Simulation summary

| Compound | System | Theory | Remark | qB(reacting O, TS) from Bader charge analysis [e] | qB(reacting Mo, TS) from Bader charge analysis [e] | qB(reacting C, TS) from Bader charge analysis [e] |
|---|---|---|---|---|---|---|
| amorphous SiO₂ surface bearing 4.1 OH groups per nm² | reaction [C5H13O2Si]* + Mo(cht)(CO)3 → [C5H13O2Si]Mo(cht)(CO)2* + CO (Mo(cht)(CO)3 = tricarbonyl(cycloheptatriene)molybdenum) at a full inhibitor layer of trimethoxy(propyl)silane (bound by Si(nPr)(OMe)3 + H* → SiC5H13O2* + CH4O; 2.8 per nm²), simulation cell cross-section 1.45 nm² | r²SCAN+rVV10 | an unconfirmed saddle; one patch of a glass that a learned potential made; the slab has a lower form | -1.41 | 1.38 | 1.11 |